DFT results

| Formula | Symmetry | Theory | Result |
|---|---|---|---|
| AlHf2Mn | No. 123 | r2SCAN | Hf 5d contribution to N(E_F) in states per eV per Hf atom 0.30; Mn 3d contribution to N(E_F) in states per eV per Mn atom 0.14; Al 3p contribution to N(E_F) in states per eV per Al atom 0.042 |
| CoMg8Sn2 | No. 12 | r2SCAN | Co 3d contribution to N(E_F) in states per eV per Co atom 1.02; Sn 5s contribution to N(E_F) in states per eV per Sn atom 0.035; Sn 5p contribution to N(E_F) in states per eV per Sn atom 0.44 |
| Bi2Mg | No. 12 | r²SCAN+rVV10 | Bi 6s contribution to N(E_F) in states per eV per Bi atom 0.024; Bi 6p contribution to N(E_F) in states per eV per Bi atom 0.49 |
| FeNTa3 | No. 63 | r2SCAN | Ta 5d contribution to N(E_F) in states per eV per Ta atom 0.57; Fe 3d contribution to N(E_F) in states per eV per Fe atom 0.79; N 2p contribution to N(E_F) in states per eV per N atom 0.051 |
| YZr2 | No. 63 | r2SCAN | Y 4d contribution to N(E_F) in states per eV per Y atom 0.92; Zr 4d contribution to N(E_F) in states per eV per Zr atom 0.68 |
| GePtSb | No. 14 | r2SCAN | Pt 5d contribution to N(E_F) in states per eV per Pt atom 0.010; Ge 4s contribution to N(E_F) in states per eV per Ge atom 0.004; Ge 4p contribution to N(E_F) in states per eV per Ge atom 0.017; Sb 5s contribution to N(E_F) in states per eV per Sb atom 0.004; Sb 5p contribution to N(E_F) in states per eV per Sb atom 0.019 |
| Al2Sn2Sr | No. 139 | r2SCAN | Sr 4d contribution to N(E_F) in states per eV per Sr atom 0.13; Al 3p contribution to N(E_F) in states per eV per Al atom 0.077; Sn 5s contribution to N(E_F) in states per eV per Sn atom 0.027; Sn 5p contribution to N(E_F) in states per eV per Sn atom 0.23 |
| In2CrS4 | Imma | r2SCAN | In 5s contribution to N(E_F) in states per eV per In atom 0.024; In 5p contribution to N(E_F) in states per eV per In atom 0.011; Cr 3d contribution to N(E_F) in states per eV per Cr atom 0.28; S 3p contribution to N(E_F) in states per eV per S atom 0.037 |